Simulation summary

surface-hydroxylated m-HfO$_2$(001) (7.6 OH_br/nm²), Si atom (in C3H9Si; bonded to 3 C, and to O of the surface) of reacted SiMe3Cl (split into C3H9Si (on O) and Cl (on Hf)), adsorption density 0.95 nm⁻²; r2SCAN ΔSCF on r2SCAN+rVV10 geometries (remark: its lab check passed, but had no case like this; other products may be lower); core-level Si 2p3/2 binding energy (from the vacuum level of the adsorbate-free surface, calibrated to one measured line) 105.88 eV